Simulation summary

When CH₃OH* dissociation into CH₃* and OH* on Mo(110) with 3.6 preadsorbed PF₃ per nm² (in-plane cell area 1.12 nm²) is calculated with harmonic transition-state theory on optB88-vdW//rev-vdW-DF2 (remark: the same calculation in rev-vdW-DF2 missed its lab check on clean surfaces' barriers; any barrier to entering the layer is left out), the log10 of the reactive sticking probability at 300 °C, assuming no blocking by the layer is -1.1. We ran harmonic transition-state theory on RPBE//rev-vdW-DF2 on the elementary step TaI₅* → TaI₄* + I* on the Si termination of TaSi₂(101̄2) at 13.8 nm⁻² H precoverage (in-plane cell area 1.53 nm²) (remark: the surface itself rearranges; the layer rearranges into a higher form than its reference, and a lower one may exist; may be too fast, as any rise to the separated fragments isn't counted) and found that its log10 of the reactive sticking probability at 300 °C, assuming no blocking by the layer is -21.1. When HCHO* → HCO* + H* on Ir(111) precovered with 2.9 PF₃/nm² (in-plane cell area 1.03 nm²) is calculated with harmonic transition-state theory on rev-vdW-DF2 (remark: this method missed its lab check on clean surfaces' barriers; any barrier to entering the layer is left out; the saddle is mainly another motion than the bond's breaking), the log10 of the reactive sticking probability at 300 °C, assuming no blocking by the layer is 0.0. When the reaction Ru(dmbd)(CO)3* → Ru(CO)3* + dmbd* on Ru(10-15) precovered with 11.8 H per nm² (1.69 nm² cell, dmbd: 2,3-dimethylbutadiene) is calculated with harmonic transition-state theory on r²SCAN+rVV10//rev-vdW-DF2 (remark: the same calculation in rev-vdW-DF2 missed its lab check on clean surfaces' barriers; DFT didn't follow the whole path; may be too fast, as any rise to the separated fragments isn't counted), the log10 of the reactive sticking probability at 300 °C, assuming no blocking by the layer is 0.0. When the Rh(acac)3* → Rh(CH₃C(O)CHC(CH₂)O)(acac)2* + H* step on rhodium (111) bearing 11.4 adsorbed Al atoms per nm² (1.57 nm² cell, acac: acetylacetonate) is calculated with harmonic transition-state theory on optB88-vdW//rev-vdW-DF2 (remark: the same calculation in rev-vdW-DF2 missed its lab check on clean surfaces' barriers; the layer has a lower arrangement that the search missed; the surface itself rearranges; the search may have missed a lower arrangement of the layer; may be too fast, as any rise to the separated fragments isn't counted), the base-10 logarithm of the reactive sticking coefficient at 300 °C is 0.0. We ran harmonic transition-state theory on rev-vdW-DF2 on the reaction TiCpCl3* → TiCpCl2* + Cl* on Si-terminated C54-TiSi2(111) precovered with 7.3 CH3 per nm² (in-plane cell area 1.36 nm²) (remark: this method missed its lab check on clean surfaces' barriers; the barrier may be too high, as the path starts above the reactants' lowest state; the surface itself rearranges; counts from the reactant's rearranged layer; the top may be too high, as its layer is in a higher form than the reactant's; may include a further rebuilding of the surface; may be too fast, as any rise to the separated fragments isn't counted) and found that its log10 of the reactive sticking probability at 300 °C, assuming no blocking by the layer is -9.9. When the reaction Ru(Me-amd)2(CO)2* → Ru(Me-amd)(CO)2* + Me-amd* on Al-terminated RuAl(100) precovered with 22.3 Ru per nm² (1.61 nm² cell, Me-amd: N,N'-dimethylacetamidinate) is calculated with harmonic transition-state theory on optB88-vdW//rev-vdW-DF2 (remark: the same calculation in rev-vdW-DF2 missed its lab check on clean surfaces' barriers; the surface itself rearranges; the layer rearranges into a higher form than its reference, and a lower one may exist; the search may have missed a lower arrangement of the layer; no saddle, as the path falls straight to the products; may be too fast, as any rise to the separated fragments isn't counted), the base-10 logarithm of the reactive sticking coefficient at 300 °C is 0.0. When the dissociation of MoI₄* into MoI₃* and I* on the Si-terminated (112) surface of tetragonal MoSi₂ precovered with 16.9 Si/nm² (in-plane cell area 1.24 nm²) is calculated with harmonic transition-state theory on optB88-vdW//rev-vdW-DF2 (remark: the same calculation in rev-vdW-DF2 missed its lab check on clean surfaces' barriers; the layer has a lower arrangement that the search missed; the surface itself rearranges; counts from the reactant's rearranged layer; may be too fast, as any rise to the separated fragments isn't counted), the base-10 logarithm of the reactive sticking coefficient at 300 °C is 0.0.